First-principles data

SrLaPd₆Au₄ (space group Immm, #71) / r2SCAN+SOC / energy of mixing from SrPd3Au2 and LaPd3Au2 in the P6/mmm structure: -6.070 meV/atom